PBEsol ΔSCF on r2SCAN+rVV10 geometries gives a surface Ti atom (bonded to 3 N, and to O of the adsorbate; 0.7 Å above the adsorbate-free surface's top heavy atom) beside adsorbed atomic O on fully NH-covered TiN(111), with NH on the N sites that continue the bulk lattice (coverage 1.08 × 10¹⁴ cm⁻²) (remark: its lab check passed, but had no case like this; an idealized termination; a bond of the surface opens) a titanium 2p3/2 core-electron binding energy shift (ΔCEBE) from the same level in the substrate of 0.21 eV.